The In_{Mg} defect in rhombohedral MgZrN2 [R-3m] (site fraction 1/7) was studied in DFT (PBE), where its lattice constant a equals 3.225 Å, its lattice constant c equals 15.55 Å, its mean distance from the doped site to its 6 nearest neighbours equals 2.321 Å and its change in volume per atom equals 1.073 %.
Within DFT (PBEsol), the Si_{N} defect (next to 3 Al and 1 In) in trigonal ordered In0.5Al0.5N [P3m1] (site fraction 1/18) is found to have a lattice constant a of 3.360 Å, a lattice constant c of 5.505 Å, a mean distance from the doped site to its 4 nearest neighbours of 2.387 Å and a change in volume per atom of 4.298 %.